DFT results

With r2SCAN+rVV10, we obtain for Ba-doped, O-deficient tetragonal ZrO2 (P42/nmc) with Ba on 3.12% of cation sites and compensating vacancies on 1.56% of O sites (in-plane lattice fixed to the polar phase's (111) plane at -2% biaxial strain, most stable orientation of this phase, one Zr31BaO63 special quasirandom structure) (remark: the tetragonal cell is distorted, and is tetragonal only on average) an effective coordination number of barium of 7.5, a mean bond length of barium atoms of 2.588 Å, an effective coordination number of zirconium of 6.5, a mean bond length of zirconium atoms of 2.142 Å, an effective coordination number of oxygen of 3.3 and a mean bond length of oxygen atoms of 2.145 Å.